Calculated properties

r2SCAN and r2SCAN+rVV10 run on anti-CdCl2-type Cs2O (#166) finished: electronic permittivity = 4.10, ionic permittivity = 6.73, refractive index = 2.03, birefringence = 0.083, reflectance below the gap = 0.115, electronic polarisability = 11.6 Å³ per formula unit
r2SCAN+rVV10 run on Ba6P3O (Cmc21) finished: rms displacement along one axis at 0 K (Ba) = 0.044 Å, rms displacement along one axis at 0 K (P) = 0.061 Å, rms displacement along one axis at 0 K (O) = 0.070 Å